Calculated properties

With TASK, we obtain for interstitial N near the a-HfO2/a-InGaZn4O7 interface (0.6 Å into the amorphous HfO2 from interface 2, bonded to 3 O at charge +5, bonded to 1 Hf + 1 In + 1 O + 1 Zn at charge -1) (remark: one site in one model; shallow levels aren't counted; includes a wider rearrangement of the stack; the defect moves or rebonds away from this site; its depth differs with its charge) a stable charge state at the VBM of amorphous InGaZn4O7 of 5 e and a thermodynamically stable charge state for EF at the a-InGaZn4O7 CBM of -1 e.